When Ba2SrTi3O9 [P4/mmm] is calculated with GGA-PBE (remark: doubtful), the hole mass (harmonic mean over directions) is 1.171 m_e.
When ordered Sn0.5Si0.5O2 [P21] (under +0.75% shear between [001] and [010]) is calculated with optB86b-vdW (remark: doubtful), the hole mass (harmonic mean over directions) is 5.023 m_e.
We ran rev-vdW-DF2 on ordered SnS0.25Se0.75 [Pm] (remark: doubtful) and found that its hole mass (harmonic mean over directions) is 0.391 m_e.
We ran GGA-PBEsol on Hf2GeO6 [P-3m1] and found that its hole mass (harmonic mean over directions) is 0.951 m_e.
When tetragonal K2SnCl6 (uniaxial strain ε = -3% along [001]) is calculated with DFT-LDA (remark: doubtful), the hole mass (harmonic mean over directions) is 1.415 m_e.
When ordered Na0.5Li0.5Br [P4/mmm] is calculated with GGA-PBEsol (remark: doubtful), the hole mass (harmonic mean over directions) is 0.895 m_e.
We ran DFT-LDA on PbCd3Se4 [Cm] and found that its hole mass (harmonic mean over directions) is 0.582 m_e.
When ZnSiO3 [R32] (+3% uniaxial strain along [11-20]) is calculated with GGA-PBE, the hole mass (harmonic mean over directions) is 1.239 m_e.
When SnGe2SiO8 [Imm2] is calculated with DFT-LDA, the hole mass (harmonic mean over directions) is 1.282 m_e.
We ran LDA (VWN) on ordered GeS0.5Se0.5 [Pmn21] and found that its hole mass (harmonic mean over directions) is 0.308 m_e.
When BN [P-6m2] (biaxially strained by -1.5% in the (0001) plane) is calculated with rev-vdW-DF2 (remark: doubtful), the hole mass (harmonic mean over directions) is 0.903 m_e.
When ordered Ge0.5Si2.5N4 [I-4] (biaxially strained by +2% in the (110) plane) is calculated with DFT-LDA (remark: doubtful), the hole mass (harmonic mean over directions) is 1.325 m_e.